Simulation summary

Within HSE06, Y2Cu2S5 [P42/m] is found to have a cell volume per atom of 20.1 Å3/atom.
Within vdW-DF-cx, monoclinic CoNi$_{2}$Se$_{4}$ [C2/m] (+0.5% biaxial strain in the (010) plane) is found to have a DOS near E$_{F}$ (about ±0.2 eV) of 0.656 states/eV per atom.
Within PET-OMat-S (machine-learned potential), rhombohedral CoGe$_{2}$NiSi$_{2}$ [R3m] is found to have a cell volume per atom of 14.1 Å3/atom.
Within r²SCAN, paramontroseite vanadium dioxide (-2.4% biaxial strain in the (010) plane) is found to have a DOS near E$_{F}$ (about ±0.4 eV) of 0.410 states/eV per atom, a DOS spin polarization near E$_{F}$ of 99.89 %, a largest atomic spin magnetic moment of 0.832 Bohr magnetons, a strain energy of 6.893 meV/atom and a direction-averaged in-plane stress σ$_{ip}$ (positive for tension) of -4.544 GPa.